At the r²SCAN+rVV10 level, FrCdCmSe3 (space group No. 63) shows a shortest Cd–Se distance of 2.60 Å, a Cm–Se nearest-neighbor distance of 2.95 Å and a shortest Fr–Se distance of 3.67 Å.

At the r2SCAN level, Mn6ErGe6 (space group No. 191) shows a shortest Mn–Ge distance of 2.51 Å, a shortest Ge–Ge distance of 2.54 Å and a shortest Er–Ge distance of 2.79 Å.

According to r2SCAN, BaIr2B2 (space group I4/mmm) has a shortest Ir–B distance of 2.11 Å and a shortest Ba–Ir distance of 3.48 Å.

According to r²SCAN+rVV10, CdHgAt4 (space group No. 115) has a shortest Cd–At distance of 2.89 Å and a shortest Hg–At distance of 2.91 Å.

At the r2SCAN level, PdNi2Ge (space group No. 123) shows a shortest Ni–Ge distance of 2.59 Å and a shortest Ni–Pd distance of 2.59 Å.

At the r²SCAN+rVV10 level, ErPrCs2Se4 (space group No. 10) shows a shortest Er–Se distance of 2.87 Å, a shortest Pr–Se distance of 2.98 Å and a shortest Cs–Se distance of 3.53 Å.

At the r2SCAN level, Hg7P6Br4 (space group No. 14) shows a shortest P–P distance of 2.19 Å, a shortest Hg–P distance of 2.42 Å and a shortest Hg–Br distance of 3.02 Å.

According to r2SCAN, Y3CaS4 (space group No. 139) has a shortest Ca–S distance of 2.77 Å and a shortest Y–S distance of 2.78 Å.

At the r2SCAN level, Zn17Ho2 (space group No. 194) shows a shortest Zn–Zn distance of 2.50 Å and a shortest Ho–Zn distance of 3.02 Å.

At the r2SCAN level, PuSrKO4 (space group No. 8) shows a shortest Pu–O distance of 1.97 Å, a shortest Sr–O distance of 2.45 Å and a shortest K–O distance of 2.52 Å.

According to r²SCAN+rVV10, Sr4PSe2Cl (space group No. 139) has a shortest Sr–P distance of 2.94 Å, a shortest Sr–Cl distance of 3.08 Å and a shortest Sr–Se distance of 3.09 Å.

At the r2SCAN level, Ag2PtNi (space group No. 99) shows a shortest Ni–Pt distance of 2.56 Å, a shortest Ni–Ag distance of 2.71 Å and a shortest Ag–Ag distance of 2.79 Å.

At the r2SCAN level, Al4Cu2La (space group No. 62) shows a shortest Cu–Al distance of 2.41 Å and a shortest La–Al distance of 3.21 Å.

According to r2SCAN, Mg5Y2 (space group No. 72) has a shortest Mg–Mg distance of 2.97 Å and a shortest Y–Mg distance of 3.28 Å.

At the r2SCAN level, Al2Li2SeS3 (space group No. 5) shows a shortest Al–S distance of 2.26 Å, a shortest Al–Se distance of 2.38 Å and a shortest Li–S distance of 2.44 Å.

According to r2SCAN, Ag2Cu2Pd3 (space group No. 12) has a shortest Cu–Cu distance of 2.50 Å, a shortest Pd–Cu distance of 2.61 Å and a shortest Cu–Ag distance of 2.67 Å.

At the r2SCAN level, AlNiCoTi (space group No. 216) shows a shortest Co–Al distance of 2.54 Å, a shortest Ti–Co distance of 2.54 Å and a shortest Ti–Ni distance of 2.54 Å.

At the r²SCAN+U level, MnAgO2 (space group No. 63) shows a shortest Mn–O distance of 1.93 Å and a shortest Ag–O distance of 2.08 Å.

At the r²SCAN+rVV10 level, C17H15BrO (space group P-1) shows a shortest C–H distance of 1.08 Å, a shortest C–O distance of 1.23 Å, a shortest C–C distance of 1.35 Å and a shortest C–Br distance of 1.90 Å.

According to r2SCAN, Eu2RhTiO6 (space group C2/m) has a shortest Ti–O distance of 1.95 Å, a shortest Rh–O distance of 2.02 Å and a shortest Eu–O distance of 2.39 Å.

At the r²SCAN+U level, SnNiBi2O6 (space group No. 14) shows a shortest Sn–O distance of 2.07 Å, a shortest Ni–O distance of 2.09 Å and a shortest Bi–O distance of 2.24 Å.

According to r2SCAN, Zr6Co2Rh (space group Immm) has a shortest Zr–Co distance of 2.44 Å and a shortest Zr–Rh distance of 2.71 Å.

According to r2SCAN, PdCa2Ge (space group No. 11) has a shortest Pd–Ge distance of 2.51 Å and a shortest Ca–Pd distance of 2.88 Å.

At the r2SCAN level, Ta4MnSi (space group P4/mcc) shows a shortest Mn–Mn distance of 2.52 Å, a shortest Si–Si distance of 2.52 Å and a shortest Ta–Mn distance of 2.61 Å.

At the r2SCAN level, Al2FeY6 (space group No. 189) shows a shortest Y–Fe distance of 2.84 Å and a shortest Y–Al distance of 3.23 Å.

According to r2SCAN, NiFe3 (space group No. 123) has a shortest Fe–Fe distance of 2.50 Å and a shortest Ni–Ni distance of 2.50 Å.

According to r2SCAN, In3ZnMg4Ba2 (space group No. 115) has a shortest Mg–In distance of 2.86 Å, a shortest Mg–Zn distance of 2.86 Å and a shortest Ba–In distance of 3.78 Å.

According to r²SCAN+rVV10, BiEuBa2Na3Sb2 (space group No. 38) has a shortest Na–Bi distance of 3.19 Å, a shortest Na–Sb distance of 3.19 Å, a shortest Eu–Bi distance of 3.42 Å and a shortest Ba–Sb distance of 3.58 Å.

At the r2SCAN level, InLa6Si2 (space group No. 71) shows a shortest Si–Si distance of 2.38 Å, a shortest La–Si distance of 3.07 Å and a shortest La–In distance of 3.36 Å.

According to r²SCAN+U, Na2CaPuBr8 (space group P2/m) has a shortest Pu–Br distance of 2.76 Å, a shortest Ca–Br distance of 2.79 Å and a shortest Na–Br distance of 2.83 Å.

According to r2SCAN, Ni4Y2Ge3Si (space group No. 115) has a shortest Ni–Ge distance of 2.33 Å, a shortest Ni–Si distance of 2.33 Å and a shortest Y–Ge distance of 3.06 Å.

At the r2SCAN level, AgLa5S8 (space group No. 82) shows a shortest Ag–S distance of 2.87 Å and a shortest La–S distance of 2.88 Å.